DFT results

Within LDA, CrAl3 (space group I4/mmm) (remark: not the ground state) is found to have a DOS near EF (about ±0.2 eV) of 0.410 states/eV per atom, an electron spin polarization in an energy window around EF of 11.74 % and a largest atomic spin magnetic moment of 2.515 Bohr magnetons. Within r²SCAN, tetragonal HfTiNi₂Ge₄ (space group P4mm, No. 99) is found to have a DOS near EF (about ±0.2 eV) of 0.658 states/eV per atom, a Hill shear modulus of 73.68 GPa, a polycrystalline Young's modulus (Hill) of 186.6 GPa, an elastic constant C11 of 219.7 GPa, an elastic constant C12 of 84.35 GPa and an elastic constant C13 of 99.30 GPa. tetragonal Cs₂AgGeBr₅Cl (space group I4mm, No. 107) was studied in r²SCAN, where its DOS near EF (about ±0.2 eV) equals 0.132 states/eV per atom, its Hill shear modulus equals 13.42 GPa, its polycrystalline Young's modulus (Hill) equals 34.85 GPa, its elastic constant C11 equals 45.49 GPa, its elastic constant C12 equals 21.88 GPa and its elastic constant C13 equals 19.84 GPa. orthorhombic manganese tetraboride (space group Pnnm, No. 58) (+0.75% axial strain in the [001] direction) was studied in v2-sregTM, where its DOS near EF (about ±0.2 eV) equals 0.130 states/eV per atom, its electron spin polarization in an energy window around EF equals -27.36 % and its largest atomic spin magnetic moment equals 0.620 Bohr magnetons. trigonal TiNb₃CN₃ (space group P3m1, No. 156) (-3.6% axial strain in the [112̄0] direction) was studied in MS2, where its DOS near EF (about ±0.2 eV) equals 0.384 states/eV per atom. orthorhombic HgSnSeTe (space group Amm2, No. 38) (constrained to the PbSnSeTe lattice) was studied in rVV10, where its DOS near EF (about ±0.2 eV) equals 0.540 states/eV per atom and its mean Fermi speed equals 4.496 10⁵ m/s. tetragonal Co₄Al₃Si (space group P4/mmm, No. 123) was studied in optPBE-vdW, where its DOS near EF (about ±0.2 eV) equals 0.492 states/eV per atom, its electron spin polarization in an energy window around EF equals 28.73 %, its largest atomic spin magnetic moment equals 0.503 Bohr magnetons, its MAE per atom (> 0 for easy axis) equals 0.000 meV per atom, its volumetric magnetocrystalline anisotropy Kmc (positive for easy axis, negative for easy plane) equals -0.005 MJ/m³ and its M_orb for the most magnetic atomic species equals 0.008 Bohr magnetons. Experiment gives unstrained CoPd (phase not stated) an ordered moment of 2 μB (for Co, neutron diffraction). orthorhombic CoPd (space group Pmma, No. 51) (-3% isotropic strain within the (001) plane) was studied in MS2, where its DOS near EF (about ±0.2 eV) equals 0.605 states/eV per atom, its mean Fermi speed equals 4.247 10⁵ m/s, its electron spin polarization in an energy window around EF equals -54.33 % and its largest atomic spin magnetic moment equals 2.014 Bohr magnetons. Tm3PbB (space group Pm-3m) was studied in r²SCAN, where its DOS near EF (about ±0.2 eV) equals 2.102 states/eV per atom, its electron spin polarization in an energy window around EF equals -84.19 % and its largest atomic spin magnetic moment equals 1.706 Bohr magnetons. Within LDA, monoclinic ZrTi₂V₆ (space group C2/m, No. 12) is found to have a DOS near EF (about ±0.2 eV) of 1.607 states/eV per atom. Within LDA, trigonal SnWMoS₆ (space group P3m1, No. 156) is found to have a DOS near EF (about ±0.2 eV) of 0.279 states/eV per atom. PdNi3GeSi3 (space group R3) (+2% uniaxial strain along [11-20]) was studied in N12, where its DOS near EF (about ±0.2 eV) equals 0.345 states/eV per atom.